DFT results

The reaction HfCp(NMe2)3 → Hf(C5H5)(NMe2)2* + NMe2* (HfCp(NMe2)3 = (cyclopentadienyl)tris(dimethylamido)hafnium) at a full inhibitor layer of 3-hexyne (bound by hexyne → C6H9* + ½ H2; 2.7 per nm²), less one molecule per cell, on clean (111) facet of Cu (1.48 nm² cell, gas at 10 Pa) was studied in transition-state theory on optB88-vdW//r2SCAN+rVV10 (remark: not checked against measurements; an unconfirmed saddle; the inhibitors move aside, over an unknown barrier; the product can fall back, so it assumes a further step that takes 1 s; with estimated vibrations), where its log10 of net reaction events per site per second at 150 °C, disregarding competing reactions equals -26.4, its log10 of net reaction events per site per second at 250 °C, disregarding competing reactions equals -24.7 and its log10 of net reaction events per site per second at 350 °C, disregarding competing reactions equals -23.5.

Within transition-state theory on r2SCAN+rVV10, the reaction [C7H5O2]* + MoO2Cl2 → Cl* + [C7H5O2]MoO2Cl at a full inhibitor layer of benzoic acid (bound by PhCOOH + NH2* → C7H5O2* + NH3; 4.3 per nm²) on a-Si3N4 slab terminated by NH2 (4.3 nm⁻²) and NH (4.3 nm⁻²) (1.16 nm² cell, gas at 10 Pa) (remark: not checked against measurements; a higher saddle may lie on the way; its edge-sharing tetrahedra may be unusually reactive; one patch of a glass that a learned potential made; the slab has a lower form; with estimated vibrations) is found to have a log10 of net reaction events per site per second at 250 °C, disregarding competing reactions of -22.5, a log10 of net reaction events per site per second at 400 °C, disregarding competing reactions of -17.5 and a log10 of net reaction events per site per second at 550 °C, disregarding competing reactions of -14.3.